DFT results

At the DD-PBE0 on HSE06 geometries level, a Co-for-Ga substitution in gallium nitride (charge +1, spin 5/2, about C3v symmetry, nucleus: Ga with 4 N at 1.93 to 1.98 Å, 3.2 Å from the atom with the most spin, mean of 6 alike) shows a ⁶⁹Ga nuclear quadrupole coupling eQV_zz/h of 13.8 MHz and a spin density integrated over the atom's Voronoi cell of 0.011 electrons.